First-principles data

We ran HSE06 hybrid DFT on rhombohedral LiSbO₃ (lithium metaantimonate) in R3c, rhombohedral and found that its magnetic moment per atom is 0.00 μB/atom.

When rhombohedral SnRa₃SeS₃ in R3m, rhombohedral is calculated with r2SCAN+rVV10, the magnetic moment per atom is 0.00 μB/atom.

We ran r2SCAN+rVV10 on tetragonal lithium yttrium antimonide LiYSb₂ in P4/nmm, tetragonal and found that its magnetic moment per atom is 0.00 μB/atom.

We ran r2SCAN+rVV10 on BiOAt in P4/nmm and found that its magnetic moment per atom is 0.00 μB/atom.

We ran r2SCAN+rVV10 on tetragonal barium gold mercury antimonide Ba₄AuHgSb₂ in P4/mmm, tetragonal and found that its magnetic moment per atom is 0.00 μB/atom.

When cubic Sc-Rh-Ir compound Sc₂RhIr in Fm-3m, cubic is calculated with r2SCAN meta-GGA, the magnetic moment per atom is 0.00 μB/atom.

When rhombohedral Tl₂Se (dithallium selenide) in R-3m, rhombohedral is calculated with r2SCAN meta-GGA, the magnetic moment per atom is 0.00 μB/atom.

When tetragonal zirconium molybdenum antimonide Zr₅MoSb₂ in I4/mcm, tetragonal is calculated with DFT (PBEsol), the magnetic moment per atom is 0.00 μB/atom.

We ran r2SCAN meta-GGA on hexagonal magnesium aluminum boride MgAlB₄ in P6/mmm, hexagonal and found that its magnetic moment per atom is 0.00 μB/atom.

When perovskite potassium zinc trifluoride in Pm-3m, cubic is calculated with HSE06+D3, the magnetic moment per atom is 0.00 μB/atom.

When tetragonal nickel palladium hydride NiPdH₂ in P4/mmm, tetragonal is calculated with r2SCAN meta-GGA, the magnetic moment per atom is 0.00 μB/atom.

When VO2F in Pna21 is calculated with r2SCAN+rVV10, the magnetic moment per atom is 0.00 μB/atom.